Relaxed structures from a DFT study of Ni at the coincidence interface of Mo(110) with N-terminated TiN(111)

They can include metastable forms and reference structures, such as a clean host or a free molecule. Learned potentials proposed many of the starting structures, and made any amorphous part.

A periodic cell (Mo82N52NiTi39), relaxed in r2SCAN with the first 40 atoms held:
174
Lattice="7.2762 2.5725 0 -1.819 12.8626 0 -0.2757 -3.5504 21.373" pbc="T T T"
Ti 0.015 -1.74 17.378
Ti 2.944 -1.738 17.407
Ti 1.447 0.794 17.412
Ti 4.363 0.821 17.388
Ti 2.827 3.326 17.446
Ti 5.783 3.336 17.439
Ti 4.052 11.103 17.44
Ti -0.108 3.313 17.484
Ti 4.223 5.902 17.507
Ti -0.28 8.522 17.497
Ti 1.272 5.947 17.57
Ti 2.655 8.497 17.606
Ti 5.615 8.504 17.551
N -0.018 -0.075 18.58
N 2.939 -0.001 18.638
N 1.364 2.379 18.619
N 4.292 2.438 18.578
N 1.493 -2.5 18.743
N 5.896 0.07 18.739
N 2.763 4.922 18.721
N 5.657 4.893 18.734
N -0.099 4.889 18.769
N 4.308 7.502 18.804
N 2.532 10.395 18.79
N 5.403 10.395 18.83
N 1.118 7.726 18.938
Mo 1.327 3.854 20.045
Mo 0.167 -1.526 20.117
Mo 2.932 -1.48 20.129
Mo 4.039 3.883 20.07
Mo 5.771 6.43 20.092
Mo 2.882 6.502 20.074
Mo -0.609 1.146 20.228
Mo 2.06 1.147 20.243
Mo 4.737 1.131 20.185
Mo -0.511 8.806 20.2
Mo 3.935 11.397 20.162
Mo 0.17 6.25 20.304
Mo 4.79 8.903 20.287
Mo 2.164 9.014 20.381
Mo 1.461 3.45 1.012
Mo 4.173 3.454 1.038
Mo 5.992 6.043 0.972
Mo 0.524 6.064 1.011
Mo 3.247 6.061 0.972
Mo 2.364 8.623 1.026
Mo 5.073 8.645 1.02
Mo 2.335 0.896 1.081
Mo 6.896 3.451 1.051
Mo -0.385 8.599 1.105
Mo -1.295 11.193 1.12
Mo 1.44 11.171 1.131
Mo 4.172 11.165 1.114
Mo 3.263 13.779 1.149
Mo 0.496 2.199 3.283
Mo 3.22 2.193 3.296
Mo 5.955 2.194 3.304
Mo -0.374 4.761 3.254
Mo 2.344 4.771 3.262
Mo 5.048 4.773 3.284
Mo 1.461 7.323 3.288
Mo 4.184 7.329 3.272
Mo 0.526 9.884 3.326
Mo 3.263 9.889 3.306
Mo 5.999 9.885 3.308
Mo -0.41 12.472 3.309
Mo 2.326 12.467 3.328
Mo 5.07 12.456 3.346
Mo 2.321 0.893 5.506
Mo 1.435 3.493 5.493
Mo 4.15 3.494 5.497
Mo 6.876 3.48 5.498
Mo 0.538 6.049 5.522
Mo 3.237 6.074 5.55
Mo 5.989 6.067 5.517
Mo -0.375 8.588 5.55
Mo 2.339 8.602 5.522
Mo 5.073 8.608 5.518
Mo -1.328 11.169 5.511
Mo 1.402 11.167 5.516
Mo 4.132 11.165 5.526
Mo 3.224 13.747 5.509
Mo 1.339 -0.429 7.726
Mo 0.549 2.222 7.728
Mo 3.222 2.162 7.698
Mo 5.908 2.151 7.702
Mo 5.142 4.814 7.741
Mo -0.258 4.87 7.726
Mo 2.245 12.414 7.745
Mo 2.437 4.834 7.757
Mo -1.304 7.328 7.75
Ni 1.391 7.418 7.836
Mo 4.209 7.356 7.754
Mo 3.179 9.81 7.766
Mo 0.433 9.873 7.762
Mo 4.975 12.413 7.764
Mo 4.582 0.765 10.024
Mo 1.267 5.868 10.015
Mo -0.186 8.428 9.986
Mo 2.687 8.434 10.04
Mo 5.617 8.447 10.045
Mo 1.306 11.027 10.005
Mo 4.163 11.023 10.017
Mo -1.606 11.067 10.025
Mo 1.6 0.752 10.06
Mo -0.139 3.307 10.057
Mo 2.857 3.3 10.05
Mo 5.876 3.305 10.062
Mo 4.192 5.883 10.08
N 3.059 -0.08 11.276
N 0.084 -0.049 11.288
N 1.381 2.538 11.305
N 4.37 2.534 11.287
N -0.172 5.066 11.33
N 2.735 5.074 11.335
N 5.705 5.084 11.34
N 1.231 7.599 11.342
N 4.155 7.621 11.342
N -0.197 10.167 11.293
N 2.706 10.16 11.32
N 5.619 10.182 11.318
N 4.168 12.764 11.29
Ti 1.531 -0.931 12.51
Ti -0.046 1.674 12.546
Ti 2.906 1.666 12.513
Ti 5.859 1.655 12.51
Ti 2.651 11.915 12.537
Ti 1.323 4.231 12.586
Ti 4.275 4.24 12.571
Ti -0.192 6.772 12.603
Ti 2.727 6.782 12.594
Ti 5.664 6.788 12.599
Ti -1.7 9.331 12.558
Ti 1.228 9.327 12.579
Ti 4.155 9.335 12.598
N 0.073 -1.8 13.724
N 1.465 0.779 13.715
N 4.406 0.778 13.712
N 2.836 3.355 13.75
N 5.787 3.353 13.728
N 1.185 11.056 13.747
N -0.112 3.359 13.778
N 1.282 5.929 13.808
N 4.219 5.932 13.796
N -0.229 8.481 13.791
N 2.695 8.481 13.807
N 5.626 8.491 13.809
N 4.117 11.049 13.771
Ti 0.012 -0.083 14.97
Ti 2.952 -0.089 14.978
Ti 5.884 -0.097 14.992
Ti 1.388 2.478 14.98
Ti 4.34 2.487 14.977
Ti 2.772 5.05 15.029
Ti 5.72 5.049 15
Ti -0.279 10.195 15.02
Ti 2.658 10.193 15.042
Ti -0.166 5.048 15.066
Ti 1.245 7.624 15.095
Ti 4.172 7.626 15.083
Ti 5.593 10.198 15.066
N 1.486 -0.927 16.18
N 4.421 -0.926 16.212
N -0.061 1.629 16.207
N 2.884 1.637 16.18
N 5.825 1.644 16.172
N 4.273 4.201 16.234
N -1.738 9.355 16.247
N 1.322 4.204 16.279
N -0.208 6.769 16.337
N 2.725 6.771 16.34
N 5.663 6.768 16.304
N 1.207 9.346 16.299
N 4.127 9.34 16.333

A periodic cell (Mo82N52NiTi39), relaxed in r2SCAN with the first 40 atoms held:
174
Lattice="7.2762 2.5725 0 -1.819 12.8626 0 -0.2757 -3.5504 21.373" pbc="T T T"
Ti 0.015 -1.74 17.378
Ti 2.944 -1.738 17.407
Ti 1.447 0.794 17.412
Ti 4.363 0.821 17.388
Ti 2.827 3.326 17.446
Ti 5.783 3.336 17.439
Ti 4.052 11.103 17.44
Ti -0.108 3.313 17.484
Ti 4.223 5.902 17.507
Ti -0.28 8.522 17.497
Ti 1.272 5.947 17.57
Ti 2.655 8.497 17.606
Ti 5.615 8.504 17.551
N -0.018 -0.075 18.58
N 2.939 -0.001 18.638
N 1.364 2.379 18.619
N 4.292 2.438 18.578
N 1.493 -2.5 18.743
N 5.896 0.07 18.739
N 2.763 4.922 18.721
N 5.657 4.893 18.734
N -0.099 4.889 18.769
N 4.308 7.502 18.804
N 2.532 10.395 18.79
N 5.403 10.395 18.83
N 1.118 7.726 18.938
Mo 1.327 3.854 20.045
Mo 0.167 -1.526 20.117
Mo 2.932 -1.48 20.129
Mo 4.039 3.883 20.07
Mo 5.771 6.43 20.092
Mo 2.882 6.502 20.074
Mo -0.609 1.146 20.228
Mo 2.06 1.147 20.243
Mo 4.737 1.131 20.185
Mo -0.511 8.806 20.2
Mo 3.935 11.397 20.162
Mo 0.17 6.25 20.304
Mo 4.79 8.903 20.287
Mo 2.164 9.014 20.381
Mo 1.448 3.439 1.009
Mo 4.162 3.444 1.04
Mo 5.981 6.037 0.97
Mo 0.512 6.059 1.01
Mo 3.233 6.055 0.972
Mo 2.352 8.619 1.024
Mo 5.062 8.637 1.018
Mo 2.321 0.888 1.081
Mo 6.884 3.444 1.053
Mo -0.399 8.594 1.107
Mo -1.31 11.187 1.123
Mo 1.426 11.167 1.13
Mo 4.154 11.162 1.115
Mo 3.243 13.773 1.152
Mo 0.465 2.176 3.282
Mo 3.184 2.182 3.308
Mo 5.925 2.175 3.305
Mo -0.399 4.738 3.264
Mo 2.315 4.748 3.253
Mo 5.021 4.747 3.271
Mo 1.432 7.308 3.283
Mo 4.163 7.307 3.273
Mo 0.499 9.877 3.327
Mo 3.239 9.878 3.311
Mo 5.972 9.876 3.3
Mo -0.437 12.46 3.317
Mo 2.288 12.465 3.342
Mo 5.037 12.455 3.343
Mo 2.23 0.892 5.547
Mo 4.992 0.872 5.527
Mo 6.803 3.439 5.495
Mo 1.374 3.457 5.529
Mo 4.098 3.457 5.5
Mo 0.495 6.019 5.504
Mo 3.215 6.024 5.498
Mo 5.967 5.998 5.532
Mo -0.428 8.589 5.525
Mo 2.31 8.591 5.51
Mo 5.042 8.588 5.507
Mo -1.366 11.159 5.523
Mo 1.372 11.156 5.525
Mo 4.109 11.16 5.527
Mo 1.294 -0.461 7.726
Ni 0.409 2.05 7.672
Mo 3.117 2.149 7.723
Mo 5.857 2.163 7.724
Mo -0.376 4.747 7.736
Mo 2.314 4.74 7.74
Mo 4.999 4.768 7.74
Mo -1.309 7.319 7.75
Mo 1.434 7.32 7.736
Mo 4.171 7.333 7.717
Mo 0.464 9.849 7.769
Mo 3.22 9.864 7.765
Mo 2.208 12.429 7.754
Mo 4.966 12.418 7.768
Mo 1.683 0.822 9.98
Mo 4.603 0.767 10.021
Mo -0.095 3.329 9.985
Mo -0.213 8.442 10.037
Mo 2.674 8.436 10.038
Mo 5.589 8.431 10.044
Mo 4.183 11.028 10.033
Mo -1.591 11.056 10.009
Mo 1.302 11.051 10.025
Mo 2.958 3.296 10.089
Mo 5.952 3.339 10.058
Mo 1.275 5.859 10.07
Mo 4.236 5.884 10.068
N 3.064 -0.058 11.279
N 0.148 -0.049 11.264
N 1.422 2.55 11.284
N 4.451 2.533 11.291
N -0.187 5.046 11.331
N 2.775 5.09 11.34
N 5.745 5.109 11.308
N 4.154 7.626 11.346
N -0.187 10.188 11.311
N 2.709 10.17 11.326
N 5.613 10.166 11.338
N 4.191 12.777 11.301
N 1.238 7.606 11.351
Ti 1.553 -0.921 12.511
Ti -0.012 1.673 12.528
Ti 2.929 1.677 12.51
Ti 5.883 1.658 12.513
Ti 2.669 11.919 12.532
Ti 1.344 4.23 12.564
Ti 4.298 4.248 12.571
Ti -0.187 6.765 12.616
Ti 2.742 6.784 12.609
Ti 5.685 6.784 12.589
Ti -1.684 9.333 12.568
Ti 1.24 9.337 12.591
Ti 4.165 9.337 12.603
N 0.087 -1.795 13.728
N 1.485 0.787 13.71
N 4.422 0.784 13.713
N 2.855 3.361 13.744
N 5.813 3.361 13.722
N -0.093 3.363 13.773
N 1.291 5.924 13.807
N 4.233 5.935 13.797
N -0.219 8.48 13.796
N 2.704 8.484 13.814
N 5.633 8.49 13.812
N 1.199 11.062 13.75
N 4.127 11.055 13.775
Ti 0.024 -0.075 14.97
Ti 2.963 -0.086 14.977
Ti 5.891 -0.09 14.998
Ti 1.404 2.481 14.975
Ti 4.359 2.496 14.975
Ti 2.783 5.048 15.025
Ti 5.733 5.049 14.998
Ti -0.274 10.2 15.018
Ti 2.663 10.196 15.045
Ti -0.156 5.051 15.067
Ti 1.25 7.625 15.096
Ti 4.182 7.627 15.088
Ti 5.599 10.202 15.068
N 1.493 -0.924 16.182
N 4.426 -0.924 16.213
N -0.053 1.633 16.204
N 2.893 1.641 16.177
N 5.833 1.647 16.172
N 4.279 4.203 16.234
N -1.733 9.356 16.249
N 1.328 4.204 16.278
N -0.204 6.769 16.338
N 2.729 6.771 16.34
N 5.669 6.768 16.304
N 1.209 9.348 16.301
N 4.13 9.341 16.335

A periodic cell (Mo82N52NiTi39), relaxed in r2SCAN with the first 40 atoms held:
174
Lattice="7.2762 2.5725 0 -1.819 12.8626 0 -0.2757 -3.5504 21.373" pbc="T T T"
Ti 0.015 -1.74 17.378
Ti 2.944 -1.738 17.407
Ti 1.447 0.794 17.412
Ti 4.363 0.821 17.388
Ti 2.827 3.326 17.446
Ti 5.783 3.336 17.439
Ti 4.052 11.103 17.44
Ti -0.108 3.313 17.484
Ti 4.223 5.902 17.507
Ti -0.28 8.522 17.497
Ti 1.272 5.947 17.57
Ti 2.655 8.497 17.606
Ti 5.615 8.504 17.551
N -0.018 -0.075 18.58
N 2.939 -0.001 18.638
N 1.364 2.379 18.619
N 4.292 2.438 18.578
N 1.493 -2.5 18.743
N 5.896 0.07 18.739
N 2.763 4.922 18.721
N 5.657 4.893 18.734
N -0.099 4.889 18.769
N 4.308 7.502 18.804
N 2.532 10.395 18.79
N 5.403 10.395 18.83
N 1.118 7.726 18.938
Mo 1.327 3.854 20.045
Mo 0.167 -1.526 20.117
Mo 2.932 -1.48 20.129
Mo 4.039 3.883 20.07
Mo 5.771 6.43 20.092
Mo 2.882 6.502 20.074
Mo -0.609 1.146 20.228
Mo 2.06 1.147 20.243
Mo 4.737 1.131 20.185
Mo -0.511 8.806 20.2
Mo 3.935 11.397 20.162
Mo 0.17 6.25 20.304
Mo 4.79 8.903 20.287
Mo 2.164 9.014 20.381
Mo 1.463 3.44 1.007
Mo 4.177 3.445 1.036
Mo 6.901 3.441 1.048
Mo 5.996 6.037 0.969
Mo 0.527 6.059 1.006
Mo 3.248 6.056 0.969
Mo 2.365 8.62 1.023
Mo 5.075 8.638 1.016
Mo 2.336 0.886 1.081
Mo -0.384 8.593 1.103
Mo -1.293 11.185 1.122
Mo 1.441 11.165 1.129
Mo 4.172 11.159 1.113
Mo 3.263 13.771 1.149
Mo 0.499 2.18 3.277
Mo 3.223 2.178 3.293
Mo 5.961 2.177 3.304
Mo -0.373 4.748 3.253
Mo 5.057 4.749 3.267
Mo 2.345 4.751 3.254
Mo 1.461 7.312 3.282
Mo 4.184 7.318 3.261
Mo 0.527 9.876 3.327
Mo 3.265 9.879 3.309
Mo 6.001 9.879 3.299
Mo -0.404 12.457 3.313
Mo 2.328 12.457 3.327
Mo 5.066 12.453 3.338
Mo 2.322 0.876 5.51
Mo 1.428 3.466 5.487
Mo 4.154 3.466 5.484
Mo 6.877 3.454 5.503
Mo 0.532 6.027 5.505
Mo 3.259 6.031 5.504
Mo 5.986 6.035 5.498
Mo -0.398 8.589 5.531
Mo 2.34 8.589 5.519
Mo 5.074 8.595 5.5
Mo -1.323 11.154 5.524
Mo 1.407 11.151 5.53
Mo 4.144 11.158 5.531
Mo 3.225 13.727 5.514
Mo 1.339 -0.463 7.745
Mo 5.902 2.135 7.716
Mo 0.53 2.184 7.726
Mo 3.212 2.151 7.699
Mo -0.326 4.791 7.72
Mo 2.406 4.783 7.726
Mo 5.115 4.776 7.738
Mo -1.281 7.303 7.749
Mo 1.479 7.327 7.743
Mo 4.213 7.345 7.728
Mo 0.472 9.837 7.802
Mo 3.248 9.859 7.781
Mo 2.248 12.401 7.756
Mo 4.979 12.423 7.783
Ni -0.051 8.189 9.751
Mo 4.561 0.753 10.036
Mo 1.294 11.02 10.032
Mo 1.611 0.759 10.056
Mo -0.135 3.302 10.06
Mo 2.862 3.288 10.066
Mo 5.892 3.298 10.07
Mo 1.267 5.859 10.073
Mo 4.192 5.891 10.06
Mo 2.665 8.426 10.064
Mo 5.579 8.462 10.063
Mo -1.58 11.036 10.054
Mo 4.221 11.025 10.057
N 3.052 -0.068 11.297
N 0.091 -0.046 11.294
N 1.38 2.535 11.313
N 4.382 2.532 11.291
N -0.204 5.061 11.344
N 2.754 5.068 11.344
N 5.691 5.098 11.333
N 2.701 10.178 11.332
N 4.161 12.776 11.301
N 1.225 7.613 11.358
N 4.154 7.619 11.352
N 5.595 10.177 11.387
N -0.204 10.259 11.4
Ti 1.522 -0.898 12.523
Ti 2.909 1.683 12.537
Ti 5.861 1.658 12.522
Ti -0.198 6.812 12.546
Ti -1.689 9.325 12.528
Ti 1.187 9.34 12.529
Ti 2.648 11.927 12.549
Ti -0.05 1.683 12.557
Ti 1.321 4.237 12.588
Ti 4.273 4.245 12.573
Ti 2.737 6.783 12.6
Ti 5.662 6.796 12.611
Ti 4.132 9.339 12.594
N 0.073 -1.793 13.733
N 1.464 0.807 13.74
N 4.407 0.783 13.722
N 5.788 3.357 13.734
N -0.113 3.371 13.786
N 2.833 3.368 13.758
N 1.276 5.934 13.804
N 4.223 5.932 13.811
N -0.234 8.484 13.797
N 2.679 8.478 13.817
N 5.616 8.5 13.808
N 1.186 11.065 13.757
N 4.113 11.052 13.773
Ti 0.012 -0.07 14.982
Ti 2.954 -0.082 14.989
Ti 5.883 -0.094 14.997
Ti 1.387 2.489 14.987
Ti 4.343 2.492 14.981
Ti 2.775 5.051 15.032
Ti 5.72 5.053 15.006
Ti -0.279 10.205 15.023
Ti 2.655 10.186 15.048
Ti -0.168 5.057 15.065
Ti 1.247 7.622 15.101
Ti 4.167 7.621 15.097
Ti 5.589 10.194 15.073
N 1.486 -0.924 16.184
N 4.42 -0.927 16.213
N -0.061 1.635 16.212
N 2.884 1.644 16.184
N 5.826 1.645 16.176
N 4.274 4.203 16.24
N -1.738 9.355 16.247
N 1.322 4.211 16.285
N -0.21 6.771 16.339
N 2.722 6.771 16.341
N 5.666 6.771 16.306
N 1.202 9.347 16.301
N 4.124 9.339 16.334

A slab (Mo82N52NiTi39), relaxed in r2SCAN with the first 40 atoms held:
174
Lattice="7.2762 2.5725 0 -1.819 12.8626 0 0 0 32.88" pbc="T T F"
Ti 1.447 0.794 12.41
Ti 2.827 3.326 12.444
Ti 5.783 3.336 12.438
Ti 1.125 11.125 12.406
Ti 4.052 11.103 12.439
Ti 2.544 13.684 12.387
Ti 5.472 13.695 12.376
Ti -0.108 3.313 12.483
Ti 4.223 5.902 12.506
Ti -0.28 8.522 12.495
Ti 5.615 8.504 12.55
Ti 1.272 5.947 12.568
Ti 2.655 8.497 12.605
N 1.364 2.379 13.618
N 4.292 2.438 13.577
N 1.12 12.862 13.637
N 5.439 15.36 13.578
N 2.763 4.922 13.72
N 5.657 4.893 13.733
N -0.326 10.363 13.742
N 4.077 12.933 13.737
N -0.099 4.889 13.768
N 4.308 7.502 13.803
N 2.532 10.395 13.789
N 5.403 10.395 13.829
N 1.118 7.726 13.937
Mo 1.327 3.854 15.044
Mo 4.039 3.883 15.068
Mo 5.771 6.43 15.09
Mo 2.882 6.502 15.072
Mo 1.113 11.383 15.127
Mo 5.624 13.909 15.115
Mo 2.06 1.147 15.241
Mo 6.667 3.719 15.226
Mo -0.511 8.806 15.199
Mo 3.935 11.397 15.161
Mo 2.918 13.994 15.183
Mo 0.17 6.25 15.302
Mo 4.79 8.903 15.285
Mo 2.164 9.014 15.379
N 1.363 2.516 6.519
N 4.303 2.508 6.507
N 5.698 5.094 6.538
N -0.303 10.194 6.533
N 1.09 12.778 6.503
N 4.032 12.771 6.515
N 5.425 15.36 6.5
N -0.176 5.085 6.577
N 2.76 5.092 6.558
N 1.231 7.635 6.588
N 4.165 7.645 6.587
N 2.636 10.193 6.556
N 5.572 10.198 6.574
Ti -0.105 1.63 7.283
Ti 2.834 1.625 7.273
Ti 1.299 4.21 7.331
Ti 4.235 4.208 7.304
Ti -0.384 11.911 7.28
Ti 2.557 11.912 7.297
Ti 5.498 11.915 7.321
Ti 3.952 14.485 7.273
Ti -0.235 6.781 7.385
Ti 2.702 6.784 7.379
Ti 5.639 6.787 7.36
Ti 1.163 9.346 7.35
Ti 4.104 9.35 7.372
N 1.431 0.797 8.807
N 2.82 3.378 8.849
N 5.766 3.375 8.823
N 1.159 11.055 8.845
N 2.554 13.647 8.806
N 5.497 13.635 8.82
N -0.118 3.372 8.877
N 1.287 5.933 8.917
N 4.218 5.938 8.901
N -0.246 8.485 8.899
N 2.691 8.492 8.92
N 5.625 8.498 8.921
N 4.093 11.053 8.874
Ti 1.372 2.464 9.946
Ti 5.439 15.339 9.949
Ti 4.321 2.474 9.951
Ti 5.705 5.049 9.968
Ti 2.761 5.055 10.002
Ti -0.303 10.201 9.984
Ti 2.642 10.196 10.017
Ti 5.59 10.205 10.05
Ti 1.106 12.769 9.954
Ti 4.034 12.773 9.964
Ti -0.167 5.066 10.06
Ti 1.248 7.635 10.095
Ti 4.177 7.643 10.088
N -0.066 1.633 11.197
N 2.874 1.64 11.174
N 4.272 4.204 11.227
N -0.345 11.934 11.176
N 2.589 11.936 11.207
N 5.525 11.935 11.243
N 3.993 14.505 11.169
N 1.328 4.203 11.272
N -0.212 6.778 11.333
N 2.729 6.773 11.337
N 5.67 6.769 11.3
N 1.194 9.359 11.295
N 4.12 9.353 11.33
Mo 2.98 2.507 17.341
Mo 5.729 2.489 17.345
Mo 0.258 2.511 17.378
Mo 2.1 5.074 17.388
Mo 4.81 5.092 17.379
Mo -0.624 12.753 17.377
Mo 2.092 12.762 17.409
Mo 4.812 12.76 17.419
Mo -0.643 5.047 17.47
Mo 1.179 7.624 17.494
Mo 3.91 7.62 17.483
Mo 0.249 10.208 17.453
Mo 2.993 10.23 17.517
Mo 5.719 10.216 17.49
Mo 2.083 1.207 19.621
Mo 1.197 3.765 19.643
Mo 3.924 3.77 19.628
Mo 6.639 3.775 19.616
Mo 2.974 14.071 19.639
Mo 0.273 6.337 19.679
Mo 3.009 6.335 19.663
Mo 5.736 6.334 19.655
Mo -0.659 8.919 19.676
Mo 2.073 8.926 19.694
Mo 4.814 8.912 19.691
Mo -1.577 11.503 19.653
Mo 1.145 11.501 19.672
Mo 3.886 11.503 19.676
Mo 0.273 2.482 21.869
Mo 2.993 2.489 21.881
Mo 5.721 2.486 21.896
Mo -0.634 5.051 21.88
Mo 2.098 5.052 21.874
Mo 4.823 5.051 21.875
Mo 1.181 7.63 21.89
Mo 3.903 7.635 21.892
Mo 0.265 10.232 21.908
Mo 2.99 10.208 21.887
Mo 5.72 10.207 21.885
Mo -0.658 12.792 21.875
Mo 2.073 12.797 21.878
Mo 4.799 12.79 21.879
Mo 2.102 1.186 24.136
Mo 1.172 3.773 24.116
Mo 3.896 3.773 24.134
Mo 6.63 3.774 24.113
Mo 0.286 6.344 24.129
Mo 3 6.35 24.13
Mo 5.726 6.355 24.128
Mo -0.68 8.879 24.072
Mo 4.816 8.916 24.119
Mo -1.529 11.465 24.145
Mo 1.2 11.541 24.107
Mo 3.865 11.521 24.145
Mo 3.006 14.063 24.135
Mo 2.057 8.946 24.15
Ni 0.204 10.15 25.989
Mo 0.293 2.513 26.245
Mo 2.967 2.545 26.207
Mo 5.798 2.518 26.207
Mo -0.635 5.079 26.245
Mo 4.856 5.074 26.245
Mo 1.177 7.609 26.238
Mo 3.03 10.158 26.206
Mo 5.741 10.237 26.201
Mo -0.695 12.764 26.184
Mo 4.791 12.781 26.186
Mo 2.117 5.059 26.262
Mo 3.868 7.689 26.251

A slab (Mo82N52NiTi39), relaxed in r2SCAN with the first 40 atoms held:
174
Lattice="7.2762 2.5725 0 -1.819 12.8626 0 0 0 32.88" pbc="T T F"
Ti 1.447 0.794 12.41
Ti 2.827 3.326 12.444
Ti 5.783 3.336 12.438
Ti 1.125 11.125 12.406
Ti 4.052 11.103 12.439
Ti 2.544 13.684 12.387
Ti 5.472 13.695 12.376
Ti -0.108 3.313 12.483
Ti 4.223 5.902 12.506
Ti -0.28 8.522 12.495
Ti 5.615 8.504 12.55
Ti 1.272 5.947 12.568
Ti 2.655 8.497 12.605
N 1.364 2.379 13.618
N 4.292 2.438 13.577
N 1.12 12.862 13.637
N 5.439 15.36 13.578
N 2.763 4.922 13.72
N 5.657 4.893 13.733
N -0.326 10.363 13.742
N 4.077 12.933 13.737
N -0.099 4.889 13.768
N 4.308 7.502 13.803
N 2.532 10.395 13.789
N 5.403 10.395 13.829
N 1.118 7.726 13.937
Mo 1.327 3.854 15.044
Mo 4.039 3.883 15.068
Mo 5.771 6.43 15.09
Mo 2.882 6.502 15.072
Mo 1.113 11.383 15.127
Mo 5.624 13.909 15.115
Mo 2.06 1.147 15.241
Mo 6.667 3.719 15.226
Mo -0.511 8.806 15.199
Mo 3.935 11.397 15.161
Mo 2.918 13.994 15.183
Mo 0.17 6.25 15.302
Mo 4.79 8.903 15.285
Mo 2.164 9.014 15.379
N 1.363 2.516 6.519
N 4.303 2.508 6.507
N 5.698 5.094 6.539
N -0.303 10.194 6.533
N 1.09 12.778 6.503
N 4.032 12.771 6.515
N 5.425 15.36 6.5
N -0.176 5.085 6.577
N 2.76 5.092 6.558
N 1.231 7.635 6.588
N 4.165 7.645 6.587
N 2.635 10.193 6.556
N 5.572 10.198 6.574
Ti -0.105 1.63 7.283
Ti 2.834 1.625 7.274
Ti 1.299 4.21 7.331
Ti 4.235 4.208 7.304
Ti -0.384 11.911 7.28
Ti 2.557 11.912 7.298
Ti 5.498 11.915 7.322
Ti 3.953 14.485 7.274
Ti -0.235 6.781 7.385
Ti 2.702 6.784 7.379
Ti 5.639 6.787 7.36
Ti 1.163 9.346 7.351
Ti 4.104 9.35 7.372
N 1.431 0.797 8.808
N 2.82 3.378 8.849
N 5.766 3.375 8.823
N 1.158 11.055 8.845
N 2.554 13.647 8.806
N 5.497 13.635 8.82
N -0.118 3.372 8.877
N 1.287 5.933 8.917
N 4.218 5.938 8.902
N -0.246 8.485 8.899
N 2.691 8.491 8.92
N 5.625 8.498 8.921
N 4.093 11.053 8.874
Ti 1.372 2.463 9.946
Ti 5.439 15.339 9.95
Ti 4.321 2.474 9.951
Ti 5.705 5.049 9.969
Ti 2.761 5.055 10.002
Ti -0.304 10.201 9.984
Ti 2.642 10.196 10.018
Ti 5.59 10.205 10.05
Ti 1.105 12.768 9.954
Ti 4.034 12.772 9.965
Ti -0.167 5.066 10.06
Ti 1.248 7.634 10.095
Ti 4.176 7.643 10.089
N -0.066 1.634 11.197
N 2.874 1.64 11.174
N 4.272 4.203 11.227
N -0.345 11.934 11.176
N 2.589 11.936 11.207
N 5.525 11.935 11.243
N 3.993 14.505 11.169
N 1.328 4.204 11.273
N -0.211 6.778 11.333
N 2.728 6.773 11.337
N 5.67 6.769 11.3
N 1.194 9.359 11.295
N 4.12 9.353 11.33
Mo 2.979 2.508 17.343
Mo 5.729 2.489 17.343
Mo 0.259 2.511 17.376
Mo 2.1 5.074 17.387
Mo 4.807 5.092 17.381
Mo -0.623 12.754 17.377
Mo 2.093 12.76 17.409
Mo 4.812 12.762 17.419
Mo -0.646 5.048 17.471
Mo 1.18 7.625 17.496
Mo 3.911 7.618 17.48
Mo 0.25 10.209 17.452
Mo 2.997 10.229 17.517
Mo 5.72 10.217 17.493
Mo 2.083 1.208 19.616
Mo 1.198 3.767 19.644
Mo 3.923 3.771 19.624
Mo 6.643 3.776 19.615
Mo 2.975 14.07 19.639
Mo 0.277 6.337 19.68
Mo 3.007 6.337 19.666
Mo 5.737 6.335 19.653
Mo -0.659 8.919 19.671
Mo 2.073 8.923 19.691
Mo 4.813 8.917 19.699
Mo -1.578 11.499 19.656
Mo 1.147 11.504 19.67
Mo 3.885 11.505 19.678
Mo 0.271 2.482 21.87
Mo 2.994 2.484 21.885
Mo 5.706 2.486 21.885
Mo -0.635 5.054 21.88
Mo 2.097 5.053 21.875
Mo 4.822 5.051 21.869
Mo 1.173 7.637 21.898
Mo 3.909 7.629 21.885
Mo 0.264 10.225 21.899
Mo 2.989 10.213 21.892
Mo 5.724 10.216 21.891
Mo -0.654 12.796 21.875
Mo 2.071 12.798 21.885
Mo 4.801 12.787 21.886
Mo 2.104 1.187 24.137
Mo 1.166 3.768 24.111
Mo 3.895 3.769 24.129
Mo 6.611 3.77 24.116
Mo 0.279 6.347 24.128
Mo 3.003 6.347 24.124
Mo 5.725 6.35 24.127
Mo -0.655 8.948 24.141
Mo 2.097 8.925 24.131
Mo 4.827 8.928 24.127
Mo -1.556 11.52 24.081
Mo 1.172 11.501 24.142
Mo 3.851 11.494 24.115
Mo 3.015 14.047 24.152
Ni 4.94 12.783 26.032
Mo 0.282 2.504 26.237
Mo 5.735 2.528 26.203
Mo 2.968 2.566 26.207
Mo 4.858 5.071 26.247
Mo 1.163 7.626 26.244
Mo 3.881 7.667 26.245
Mo 0.284 10.154 26.193
Mo 3.024 10.197 26.202
Mo 5.715 10.181 26.221
Mo -0.734 12.732 26.158
Mo -0.631 5.052 26.257
Mo 2.111 5.06 26.253
